Simulation summary

AgMn2GaSe4 (I-42m); DFT (PBEsol) (remark: not the ground state); ΔHf: -0.32 eV/atom
Al3 Nb2 Ni1 (R-3m); hybrid DFT (HSE06); ΔHf: -0.57 eV/atom
TaSn3S6Se2 (Pm); r²SCAN+rVV10 (remark: doubtful: it includes the strain energy of another functional's geometry); ΔHf: -0.67 eV/atom
B2 Fe1 Ti1 (P21/c); DFT (r2SCAN); ΔHf: -0.54 eV/atom
Cs2 F7 Fe2 Rb1 (I4/mmm); PBE+U; ΔHf: -2.82 eV/atom
Ag2 Cu2 Ir2 Ni1 (P1), ordered P1 structure with 46% unlike-atom pairs; DFT (r2SCAN); ΔHf: 0.25 eV/atom
B3 Cr1 (R-3m); rMS-RPBEl; ΔHf: -0.22 eV/atom
Ni1 Pt2 Si3 Zr3 (Imm2); PET-OMat-S (machine-learned potential); ΔHf: -0.95 eV/atom